Calculated properties

Pd4Ni3Ga (I4/mmm, no. 139) by LDA -> net spin moment 0.3 μB per atom
Ti4CoSe8 (C2/m, no. 12) by AM05 -> net spin moment 0.1 μB per atom
Co4NiCu3 (R-3m, no. 166), at 5 GPa by r2SCAN -> net spin moment 1.0 μB per atom
RuIr2Co (Pmmm, no. 47), parallel (FM) spin order by LDA (remark: doubtful) -> net spin moment 0.2 μB per atom
CaFe2BiO6 (R3, no. 146), ferromagnetic by r2SCAN -> net spin moment 0.9 μB per atom
PbReF6 (R-3m, no. 166) by DD-RSH-CAM -> net spin moment 0.4 μB per atom
Ca2RuPtO6 (C2/m, no. 12) by vdW-DF-cx -> net spin moment 0.1 μB per atom
TaMnIr2 (Pmmm) by PBEsol (remark: not the ground state) -> net spin moment 0.0 μB per atom
Nb2WVS8 (Pmm2) by LDA (remark: doubtful) -> net spin moment 0.0 μB per atom
Na2ScCrSe4 (P2/m, no. 10), 120° magnetic spiral by AM05 -> net spin moment 0.0 μB per atom
2H-vanadium ditelluride (P63/mmc, no. 194) by LDA -> net spin moment 0.2 μB per atom
CrCo3Sb4 (P-3m1, no. 164), collinear up-up-down state by HSE06 -> net spin moment 0.1 μB per atom
Co3CuAl2 (P3m1) by PBEsol+SOC -> net spin moment 0.5 μB per atom
SnTiH6 (Fm-3m, no. 225) by r2SCAN+SOC -> net spin moment 0.2 μB per atom
VCuTe2 (P21/m, no. 11), 90° magnetic spiral by HSE06 -> net spin moment 0.0 μB per atom
K2FeRuO6 (R3m, no. 160) by OFR2 -> net spin moment 0.2 μB per atom
UCo5Si3 (P4/mmm, no. 123) by HSE03 -> net spin moment 0.9 μB per atom
H4FeO2Br2 (C2/m, no. 12), udud magnetic order by PBEsol -> net spin moment 0.0 μB per atom
MnFeGe (Pmmn, no. 59), at 8 GPa by HSE06 -> net spin moment 2.2 μB per atom
MnAlSn (P4/nmm, no. 129), udud magnetic order by PBEsol -> net spin moment 0.0 μB per atom
Hf2ZrVN4 (Pmmm), at 9 GPa by PBEsol (remark: doubtful: the cells may be in different spin or electronic states, so their differences needn't come from the stated change) -> net spin moment 0.1 μB per atom
Fe2NiSn3 (Cmmm) by PBEsol+SOC -> net spin moment 0.5 μB per atom
Co5Pt6 (Immm, no. 71) by r2SCAN -> net spin moment 1.2 μB per atom
Sc2CrNi9 (P4/mmm, no. 123) by WC -> net spin moment 0.1 μB per atom